[CAM-B3LYP] Ca2AgAuO4 (space group C2/m, no. 12): elastic Debye temperature = 362.1 K
[PBEsol] Ca4GeS5 (space group I4, no. 79): elastic Debye temperature = 423.7 K